Calculated properties

Pb7 S4 Se3 (R-3m) was studied in SevenNet-0 (machine-learned potential), where its mean atomic volume equals 28.4 Å³ per atom.

Within DFT-PBE, Ge1 Ni2 Pt2 Si3 (Pm) ((100) in-plane biaxial strain of +1.6%) is found to have a mean atomic volume of 14.5 Å³ per atom.